monoclinic Hf-Co-Ni compound Hf2CoNi6 (001) (C2/m), 17.8 Å film by BLYP (remark: doubtful: it includes the strain energy of another functional's geometry) => surface energy 1.9 J/m2
YCuBi2 (P4/nmm), (101) surface, 8.1 Å film by r²SCAN => surface energy 0.6 J/m2
Pt3Cu (P4/mmm), (110) surface, 9.7 Å film by vdW-DF3-opt2 (remark: doubtful: it includes the strain energy of another functional's geometry) => surface energy 2.2 J/m2
trigonal Ac2S2Te (11-20) (P-3m1), 7.3 Å film by HSE06 => surface energy 0.7 J/m2
orthorhombic beryllium zinc selenide (BeZnSe2) (Pmn21), (100) slab, 9.5 Å film by PET-MAD-S 1.6 (machine-learned potential) => surface energy 0.5 J/m2
orthorhombic Ru-Al compound RuAl2 (001) (Fddd), 8.8 Å film by r²SCAN => surface energy 2.1 J/m2
hexagonal elemental bismuth (10-11) (P63/mmc), 7.7 Å film by r²SCAN => surface energy 0.4 J/m2; vs experiment: Bi (phase not stated): mean surface energy = 0.55 J/m² (523 K)
tetragonal Hf-Pd-Cu compound Hf2PdCu2 (100) (P4/mbm), 13.6 Å film by LDA (remark: doubtful: it includes the strain energy of another functional's geometry) => surface energy 2.2 J/m2